Calculated properties

formula  theory  remark  relative energy of substitutional As, referenced to the most stable As state there [eV]  energy of the As_Ir–V_Ir pair relative to the most stable As state there [eV]
As diffusion in bulk fcc Ir  RPBE  the same calculation in r2SCAN missed its lab check  0.00  1.01